{"formula": "orthorhombic PtCoLa2Ge4", "sg": "Amm2", "case": "(010)-oriented surface, 4.3 Å thin film", "xc": "r2SCAN", "calculated energy band gap [eV]": 0.00}
{"formula": "tetragonal VTi2C3", "sg": "I4/mmm", "case": "(100)-oriented surface, 4.5 Å thin film", "xc": "HSE06", "calculated energy band gap [eV]": 0.00}
{"formula": "LaScAgGa", "sg": "F-43m", "xc": "r2SCAN+SOC", "calculated energy band gap [eV]": 0.00}
{"formula": "rhombohedral PtSn2Se6", "sg": "R-3", "xc": "HSE06", "calculated energy band gap [eV]": 1.38}
{"formula": "YNi4Ga2Al", "sg": "R-3m", "case": "(11-20) surface, 10.0 Å film", "xc": "HISS", "calculated energy band gap [eV]": 0.00}
{"formula": "Ir4Zn5", "case": "(110) film, about 11 Å thick ({100} on the underlying cubic axes), with Ga for the outermost Zn", "xc": "HSE06", "calculated energy band gap [eV]": 0.00}
{"formula": "tetragonal CdK2Cl2Br2", "sg": "I4/mmm", "xc": "HSE06", "calculated energy band gap [eV]": 4.07}
{"formula": "orthorhombic ordered Ba0.5Ca0.5MgPH", "sg": "Imma", "xc": "HSE06", "calculated energy band gap [eV]": 2.08}
{"formula": "tetragonal NiNb4P", "sg": "P4/mcc", "xc": "HISS", "calculated energy band gap [eV]": 0.00}
{"formula": "monoclinic Al2Cu4Sr3", "sg": "C2/m", "case": "(110)-oriented surface, 8.0 Å thin film", "xc": "HISS", "calculated energy band gap [eV]": 0.00}
{"formula": "monoclinic ordered BaGeAs0.5P1.5", "sg": "C2", "xc": "r2SCAN", "calculated energy band gap [eV]": 0.70}
{"formula": "monoclinic ordered In0.8Ga0.2P0.2Sb0.8", "sg": "Cm", "xc": "HSE06", "calculated energy band gap [eV]": 0.36}
{"formula": "orthorhombic Zn2Ba3Ge2", "sg": "Immm", "xc": "HSE06", "calculated energy band gap [eV]": 0.00}
{"formula": "La4AuAg2Ga", "sg": "R-3m", "case": "(10-10) surface, 7.6 Å film", "xc": "SG4", "calculated energy band gap [eV]": 0.00}
{"formula": "hexagonal Co2La", "sg": "P6/mmm", "xc": "r2SCAN", "calculated energy band gap [eV]": 0.00}
{"formula": "Cs3RbK2Sb2", "sg": "P3m1", "case": "(11-20) surface, 9.2 Å film", "xc": "HSE06", "calculated energy band gap [eV]": 0.36}
{"formula": "monoclinic Al2Ga3InP6", "sg": "C2", "case": "(100)-oriented surface, 11.7 Å thin film", "xc": "PBEsol", "calculated energy band gap [eV]": 1.07}
{"formula": "trigonal Cu4NiCo", "sg": "P3m1", "xc": "HSE06", "calculated energy band gap [eV]": 0.00}
{"formula": "rhombohedral ZrYN2", "sg": "R-3m", "case": "(11-20)-oriented surface, 13.2 Å thin film", "xc": "mBEEF", "calculated energy band gap [eV]": 0.00}
{"formula": "tetragonal Al3PAs2", "sg": "I-4m2", "xc": "GW (G₀W₀@PBEsol)", "calculated energy band gap [eV]": 1.89}
{"formula": "HfNiAs2", "case": "film, in (001) orientation,, ≈13-Å-thick layer, indices in the ordered crystal's lattice basis", "xc": "SCAN+rVV10", "calculated energy band gap [eV]": 0.00}
{"formula": "monoclinic Tl2CaBr4", "sg": "C2/m", "xc": "r2SCAN", "calculated energy band gap [eV]": 3.67}
{"formula": "orthorhombic CoMo2B2", "sg": "Immm", "case": "(100)-oriented surface, 7.9 Å thin film", "xc": "HSE06", "calculated energy band gap [eV]": 0.00}
{"formula": "hexagonal IrB (iridium monoboride)", "sg": "P-6m2", "case": "(11-20)-oriented surface, 7.5 Å thin film", "xc": "optB86b-vdW", "calculated energy band gap [eV]": 0.00}